Calculated properties

Task: estimate the PBE0-D3(BJ)//ωB97X-D3(BJ) result for the gas-phase ion-pair dissociation e⁻ + V(O)H → VO⁺ + H⁻ + e⁻ (remark: not checked against measurements).
Answer: minimum energy thermochemically required for the reaction at 0 K 9.17 eV

Task: estimate the PBE0-D3(BJ)//ωB97X-D3(BJ) result for the gas-phase ion-pair formation e⁻ + Mo(NtBu)(NMe2) → Mo(NtBu)⁺ + NMe2⁻ + e⁻ (remark: not checked against measurements).
Answer: minimum energy thermochemically required for the reaction at 0 K 8.97 eV

Q: What does PBE0-D3(BJ)//ωB97X-D3(BJ) give for the gas-phase dissociative ionization e⁻ + SnMe3(SiH3) → SnMe2(SiH3)⁺ + CH3 + 2 e⁻ (remark: not checked against measurements)?
A: The minimum energy thermochemically required for the reaction at 0 K is 9.23 eV.

Task: estimate the ωB97M-V//ωB97X-D3(BJ) result for the gas-phase ion-pair formation e⁻ + HfCl3(OtBu) → HfCl3⁻ + OtBu⁺ (rearranged) + e⁻ (remark: not checked against measurements).
Answer: minimum energy thermochemically required for the reaction at 0 K 10.02 eV